Within r²SCAN, brittle cleavage parallel to the (110) crystallographic plane of platinum dialuminide (space group Fm-3m, #225) (fluorite-type structure, cut between atomic planes 2.09 Å apart, with Pt and Al outermost on both sides) is found to have a traction (at a rigid opening of 1.4 Å) of 11.7 GPa, a traction (at a rigid opening of 1.9 Å) of 6.29 GPa, a traction (at a rigid opening of 2.6 Å) of 1.95 GPa and a traction (at a rigid opening of 3.6 Å) of 0.50 GPa.